DFT results

* Ag2CdSiSe2Te2 in Fmm2, (110) surface, 15.1 Å film: HISS VBM depth below vacuum 6.03 eV
* monoclinic ordered Sc₀.₂In₀.₈N(010) surface in Cm, film thickness 3.5 Å: DFT-HSE06 VBM depth below vacuum 5.23 eV